When a neutral H interstitial in MgNiO2 (C2/m) (24-atom cell, from the pure elements) is calculated with PBE (remark: doubtful), the formation energy is 1.76 eV. We ran PBE on a neutral interstitial Li atom (Li<sub>i</sub>) in rhombohedral graphite (C) (under -0.75% of biaxial strain in the (0001) plane, 32-atom cell, from the pure elements) (remark: doubtful: it includes the strain energy of another functional's geometry) and found that its formation energy is 0.28 eV. We ran PBEsol on a neutral Te-site vacancy (V<sub>Te</sub>) (site 4 of 5) in trigonal Hg<sub>3</sub>Zn<sub>3</sub>SeTe<sub>5</sub> (P3m1) (36-atom cell, from the pure elements) and found that its formation energy is 1.65 eV. When a neutral Se-site vacancy (V<sub>Se</sub>) in a sheet of SnSSe (36-atom cell, from the pure elements) is calculated with SevenNet-l3i5 (machine-learned potential), the formation energy is 0.38 eV. We ran LDA on a neutral Zr-site vacancy (V<sub>Zr</sub>) in t-ZrO<sub>2</sub> (24-atom cell, O-rich) (remark: doubtful: it includes the strain energy of another functional's geometry) and found that its formation energy is 6.14 eV. We ran PBEsol on a neutral Ge-site vacancy (V<sub>Ge</sub>) (next to 3 Ge and 1 Sn) in rhombohedral SnGe<sub>3</sub> (R3m) (28-atom cell, Sn-rich) and found that its formation energy is 1.56 eV. When the neutral Si self-interstitial (Si<sub>i</sub>) in rhombohedral GeSi<sub>4</sub> (R3m) (30-atom cell, Ge-rich) is calculated with PBEsol (remark: doubtful), the formation energy is 3.21 eV. When a neutral Ga vacancy in AlGa2N3 (Imm2) (30-atom cell, from the pure elements) is calculated with PBEsol, the formation energy is 7.61 eV. When a neutral interstitial Li atom (Li<sub>i</sub>) in hexagonal WSe<sub>2</sub> (P6<sub>3</sub>/mmc) (under -4.5% of biaxial strain in the (0001) plane, 24-atom cell, Se-rich) is calculated with optB88-vdW (remark: doubtful: it includes the strain energy of another functional's geometry), the formation energy is 0.48 eV. When a neutral S vacancy in BaTaS3 (P63/mmc) (30-atom cell, from the pure elements) is calculated with PBE, the formation energy is 2.94 eV. We ran LDA on a neutral N-site vacancy (V<sub>N</sub>) (site 1 of 8) in monoclinic ScGa<sub>4</sub>Al<sub>3</sub>N<sub>8</sub> (Pm) (32-atom cell, from the pure elements) (remark: doubtful: it includes the strain energy of another functional's geometry) and found that its formation energy is 3.73 eV. When the neutral Ti self-interstitial (Ti<sub>i</sub>) in hexagonal Ti<sub>2</sub>BSn (P6<sub>3</sub>/mmc) (32-atom cell, from the pure elements) is calculated with PET-OMat-S (machine-learned potential), the formation energy is 4.24 eV. When a neutral N-site vacancy (V<sub>N</sub>) (next to 3 Ta and 3 W) in trigonal TaWMoN<sub>3</sub> (P3m1) (24-atom cell, from the pure elements) is calculated with PBEsol, the formation energy is 2.28 eV. We ran SevenNet-l3i5 (machine-learned potential) on a neutral O vacancy in BaHfO2S (P4mm) (30-atom cell, from the pure elements) and found that its formation energy is 6.59 eV. We ran PBEsol on a neutral interstitial H atom (H<sub>i</sub>) in monoclinic TaNb<sub>3</sub>PN<sub>3</sub> (Pm) (32-atom cell, from the pure elements) and found that its formation energy is 0.23 eV. We ran PBE+D3(BJ) on a neutral Se vacancy in TiSn2Se6 (R-3) (36-atom cell, from the pure elements) and found that its formation energy is 0.70 eV.